When Ba2RuNbO6 [P4/mmm, #123] is calculated with MACE-MPA-0 (machine-learned potential), the energy of formation is -2.45 eV/atom.
When PbSi2CGe2 [P3m1, #156] is calculated with PBEsol, the energy of formation is 0.26 eV/atom.
When Ti7C2N5 [C2/m, #12] (C2/m atomic arrangement with 48% mixed pairs) is calculated with PBE, the energy of formation is -1.58 eV/atom.
We ran AM05 on HfZr2N3 [P-6m2, #187] (remark: doubtful: it includes the strain energy of another functional's geometry) and found that its energy of formation is -2.01 eV/atom.
When ordered Ge0.1Si0.9 [I-4m2, #119] is calculated with revTPSS (remark: doubtful: it includes the strain energy of another functional's geometry), the energy of formation is 0.01 eV/atom.
When ScGaSb2 [R-3m, #166] is calculated with PBEsol, the energy of formation is -0.32 eV/atom.
When YLuSi2O7 [C2, #5] is calculated with PBE (remark: doubtful: it includes the strain energy of another functional's geometry), the energy of formation is -3.24 eV/atom.
When Sc4YBN6 [P3m1, #156] is calculated with MACE-MPA-0 (machine-learned potential), the energy of formation is -1.31 eV/atom.